According to r2SCAN+rVV10, Ag2Hf3La2O10 (#139) has a calculated smallest direct gap of 2.223 eV. At the HSE06@PBE level, ordered W0.75Mo0.25O3 (#25) (ε_[001] = +3%, uniaxial) shows a calculated smallest direct gap of 1.998 eV. According to HSE06 hybrid DFT, zinc telluride (ε_biax = +1.2% in the (001) plane) has a calculated smallest direct gap of 1.613 eV. In the lab, unstrained ZnTe (F-43m) shows a band gap of 2.3 eV (bulk). According to GLLB-SC, a sheet of molybdenum disulphide has a calculated smallest direct gap of 2.456 eV.